Formula	System	Theory	Remark	Integrated spin density summed over all As sites [electrons]	Integrated spin density summed over all Ga sites [electrons]	Integrated spin density summed over all Mg sites [electrons]
zinc-blende gallium arsenide	vacancy-Mg pair (V_As–Mg_Ga), S = 1/2 center, net charge +1, symmetry ~C3v	DD-PBE0 on HSE06 geometries	this charge is never the stable one; not fully relaxed	0.23	0.63	0.14